crystal; symmetry; case; theory; remark; result
TiN(111), with a full layer of NH in the places of the next N; -; reaction N-H* + ZrCl4 → N-ZrCl3* + HCl (first ligand exchange), 0.93 nm² cell; transition-state theory on r²SCAN+rVV10; this method missed its lab check on barriers; "log10 of the rate constant in s⁻¹ from the adsorbed state at 100 °C 7.6; log10 of the rate constant in s⁻¹ from the adsorbed state at 200 °C 8.8; log10 of the rate constant in s⁻¹ from the adsorbed state at 300 °C 9.5; log10 of the rate constant in s⁻¹ from the adsorbed state at 400 °C 10.0"
hydroxylated α-cristobalite SiO2(101) (single silanols, 4.9 OH/nm²); -; band of the Si-O stretch of OH bonded to Al and Si (one mode per cell) at the reacting site after the step O-SiMe3* + Al2Me6 → O-Al2Me5* + SiMe4 (earlier: SiMe3(NMe2) binds at O-H and loses NMe2 as HNMe2), 1.6 nm² cell; DFT (PBEsol); "not checked against measurements; the product may have lower forms; rough, from few k-points"; total in-plane IR intensity per cell (both components added) 43 km/mol
polar orthorhombic HfO2; #29; H–Si complex (H_i–Si_Hf), charge 0, spin 1/2, about C1 symmetry, nucleus: O with 1 Si at 1.64 Å and 2 Hf at 2.19 to 2.21 Å, 1.64 Å from the atom with the most spin; r²SCAN on HSE06 geometries; "this charge is never the stable one; the electron may be partly the host's own"; atomic spin population (Voronoi partitioning) 0.072 electrons
TiI4/I-covered γ-TiAl(110) (Al-terminated, 6.6 I/nm²); -; 1.37 nm² cell; optB88-vdW//rev-vdW-DF2; "the same calculation in rev-vdW-DF2 missed its lab check on clean surfaces; the surface itself rearranges; may include a further rebuilding of the surface"; E_ad (negative = bound) -0.72 eV
Al2O3; R-3c; cleavage through a sheet of Si on Al sites in the (01-12) plane, corundum-type structure, 2.05 Si per nm² or 1 per 2 primitive cells of the plane, neutral cell, cut between atomic planes 1.35 Å apart, with O outermost on both sides; r2SCAN meta-GGA; on a k-mesh that may miss the band edges; "theoretical E_g (rigid opening δ = 0.25 Å) 1.36 eV; theoretical E_g (rigid opening δ = 0.38 Å) 1.31 eV; theoretical E_g (rigid opening δ = 0.45 Å) 1.29 eV; theoretical E_g (rigid opening δ = 0.65 Å) 1.30 eV; theoretical E_g (rigid opening δ = 0.9 Å) 1.36 eV; theoretical E_g (rigid opening δ = 1.4 Å) 1.50 eV"
amorphous GeO2; -; reaction Ge-O + HCl → Ge-Cl + H-O of one molecule with one Ge-O bond, at one 1.75 Å bond picked for a low transition state, with the attacked Ge bonded to 4 O, and the leaving O to 2 Ge at an angle of 128° to the bond, with the molecule beside it, before it reacts; r²SCAN+rVV10; a learned potential made the glass; "separation between the Ge under attack and the departing O 1.75 Å; distance of the molecule's chlorine atom from the attacked germanium atom 5.06 Å; distance of the transferred hydrogen atom from the molecule's chlorine atom 1.29 Å; d(O_leaving–H_transferred) 4.60 Å"
Cl2 on Si0.5Ge0.5(100) with Si–OH and Ge–H on every dimer, arranged on alternate sides of the row; -; coverage 0.82 per nm², intact; rev-vdW-DF2//r²SCAN+rVV10; "not checked against measurements; one random arrangement of the alloy; at best metastable, as a reacted form is lower in r2SCAN+rVV10"; energy of adsorption, negative when adsorption is favorable -0.41 eV
AlF3; -; primary F recoil, α-AlF3 structure, bonded to 2 Al, 176-atom cell at 0 K, kicked along [-0.74 -0.26 1 0.58], 97° from pointing at a bonded neighbour, on a line that passes 0.1 Å from the F atom 2.9 Å ahead; r²SCAN molecular dynamics; -; "largest single-atom E_kin excluding the struck atom, following a recoil of 11.9 eV 5.2 eV; largest single-atom E_kin excluding the struck atom, following a recoil of 14.3 eV 7.1 eV; largest single-atom E_kin excluding the struck atom, following a recoil of 17.2 eV 9.4 eV; largest single-atom E_kin excluding the struck atom, following a recoil of 20.6 eV 12.2 eV; largest single-atom E_kin excluding the struck atom, following a recoil of 22.6 eV 13.9 eV; largest single-atom E_kin excluding the struck atom, following a recoil of 24.8 eV 15.7 eV"